Crystal, Space group, Case, Theory, Remark, Result
"free-standing HfO2 slab (parent phase: antipolar orthorhombic Pbca, orientation: (010), cation layers: 6)", -, "clean surfaces, biaxial strain ε = -3%, indices of the 10.0 × 5.2 × 5.0 Å bulk cell", LDA on r2SCAN+rVV10 geometries, not checked against measurements, "E_surf (mean of both faces, relative to the equally strained crystal) 2.24 J m-2; energy relative to the unstrained bulk monoclinic (P21/c) phase 617.4 meV per cation; relative energy of the identically strained bulk counterpart (unstrained monoclinic P21/c bulk taken as zero) 66.5 meV per cation; vacuum-level difference ΔE_vac between the two sides (absolute value) 0.00 eV"
PtAl2, Fm-3m, (110) surface, RPBE//rev-vdW-DF2, not checked against measurements, E_surf 1.22 J m-2
ZrAl3, I4/mmm, "(101)-oriented surface, outer planes as cut: Al/Zr/Al/Zr at depths of 0.0/0.5/1.0/1.4 Å, axes: 4.0 × 4.0 × 17.3 Å", optB88-vdW//rev-vdW-DF2, not checked against measurements, E_surf (at mid-range chemical potentials) 1.90 J m-2
CoSi, P213, "(210)-oriented surface, outer planes as cut: CoSi/Co/Si/CoSi at depths of 0.0/0.2/0.3/0.4 Å", optB88-vdW//rev-vdW-DF2, not checked against measurements, E_surf 2.06 J m-2